* a-InGaZnO (In:Ga:Zn = 1:3:6), O atom (bonded to 1 In, 1 Ga and 2 Zn; 3.30 Å from the defect) at an O vacancy holding one H (charge -1; as H on metal; the missing O was bonded to 1 Ga and 3 Zn; nearest metals Ga at 1.7 Å, Zn at 2.0 Å, Zn at 2.7 Å, Zn at 3.1 Å and Zn at 3.2 Å): HSE06 on r2SCAN geometries (remark: such values missed their lab check; a learned potential made the glass; it may ionize in a larger cell; metals trap two of the electrons, and in HSE06 such forms are almost never as stable as charge +1) ¹⁷O QCC (C_Q) -3.28 MHz